| Compound | Space group | System | Functional | Remark | Result | observed |
|---|---|---|---|---|---|---|
| monoclinic Ru$_{7}$Al$_{3}$ | C2/m | using the Ru$_{7}$Ga$_{3}$ cell parameters | HSE12s | - | calculated E$_{g}$ 0.00 eV | - |
| orthorhombic Ca$_{4}$TeSF$_{4}$ | Cmmm | +2.4% axial strain in the [010] direction | r2SCAN meta-GGA | - | volume per atom 18.4 Å³ per atom | - |
| monoclinic AgAuCl$_{4}$ | C2/m | - | PBEsol+D3(BJ) | doubtful: it includes the strain energy of another functional's geometry | ΔE$_{f}$ -0.37 eV/atom | - |
| hexagonal Ba$_{2}$SrI$_{6}$ | P-62m | +1.6% axial strain in the [11-20] direction | HSE06 hybrid DFT | - | volume per atom 40.9 Å³ per atom | - |
| tetragonal HfFeBC | P4/nmm | - | DFT-LDA | not the ground state | net spin moment 0.29 Bohr magnetons per atom | - |
| monoclinic CeP$_{5}$ | P2$_{1}$/m | - | DFT (PBEsol) | - | lattice parameter along the a axis 4.464 angstrom; b 9.429 angstrom; c lattice constant 5.499 angstrom; D$_{calc}$ 4.526 g/cc; mean nearest-neighbor separation 2.312 angstrom; lattice angle β of the conventional cell 110.7 degrees | - |
| monoclinic SnMnO$_{4}$ | P2$_{1}$/c | - | HSE06 hybrid DFT | - | calculated E$_{g}$ 2.51 eV | - |
| hexagonal Zr$_{2}$FeIn$_{3}$ | P6$_{3}$/mmc | using the Zr$_{2}$FeAl$_{3}$ cell parameters | LDA+SOC | - | mean density of states in a window of roughly ±0.4 eV centred on E$_{F}$ 0.839 states/eV per atom; maximum absolute site-resolved orbital moment m$_{orb}$ 0.006 Bohr magnetons | - |
| monoclinic Rb$_{2}$SrSn$_{2}$S$_{4}$ | C2/m | under biaxial strain of +2% in the (001) plane | evGW@r2SCAN | - | calculated lowest direct band-gap energy E$_{dir}$ 2.181 eV | - |
| Sr2HfNbS6 | P4/mmm | - | r2SCAN meta-GGA | - | volume per atom 23.4 Å³ per atom | - |
| YbAsO4 | I41/amd | +1.5% uniaxial strain along [001] | DFT (PBEsol) | - | CBM effective mass 0.41 m_0 | - |
| orthorhombic AlGa$_{2}$N$_{3}$ | Cmc2$_{1}$ | - | PET-OMAD-S (machine-learned potential) | - | ΔE$_{f}$ -0.91 eV/atom | - |
| rhombohedral Pb$_{2}$SBr$_{2}$ | R-3m | - | rev-vdW-DF2 | - | wavenumber of the lowest-lying optical phonon at the Brillouin zone centre (negative if imaginary) 39.96 cm-1 | - |
| orthorhombic WMo$_{3}$S$_{2}$Te$_{6}$ | Imm2 | - | r2SCAN+rVV10 | - | volume per atom 24.1 Å³ per atom | - |
| InScGe2O7 | C2/m | - | revPBE0 | - | calculated lowest direct band-gap energy E$_{dir}$ 5.595 eV; median optical excitation energy 11.66 eV | - |
| cubic NbPt$_{7}$ | Fm-3m | - | DFT (PBEsol) | - | volume per atom 15.2 Å³ per atom | - |
| monoclinic B$_{6}$P$_{5}$As | Cm | +2.25% shear, axes [001] and [010] | DFT (PBEsol) | - | CBM effective mass 0.31 m_0 | - |
| tetragonal Zr$_{2}$CoZn | P4/mmm | - | HSE06 hybrid DFT | not the ground state; doubtful: the reference from which the result counts may be unsound | ΔE$_{f}$ -0.08 eV/atom | - |
| tetragonal Cs$_{2}$GeCl$_{2}$At$_{2}$ | I4/mmm | - | SCAN | - | calculated E$_{g}$ 1.71 eV | - |
| orthorhombic Al$_{5}$Sb$_{3}$Se$_{3}$ | Pmm2 | uniaxial strain ∥ [010]: +2.4%, transverse dimensions constant | DFT (PBEsol) | - | CBM effective mass 0.18 m_0 | - |
| tetragonal Hg$_{2}$Zn$_{2}$S$_{3}$Te | P4mm | - | r2SCAN meta-GGA | - | reflectivity at 589 nm 27.38 %; refractive index at 589 nm 2.993; k at 589 nm 0.736; refractive index at 193 nm 1.943; k at 193 nm 1.892 | - |
| tetragonal Fe$_{2}$NiAlC | P4/mmm | - | DFT-LDA | - | K$_{0}$ 258 GPa | - |
| tetragonal TlNa₂PTe₄ | I4̄2m, #121 | - | HSE06 hybrid DFT | - | ΔE$_{f}$ -0.43 eV/atom | - |
| α-B2O3 | P3121 | - | HSE06@PBE | - | calculated E$_{g}$ 8.53 eV | band gap 9.0 eV (α, hexagonal) |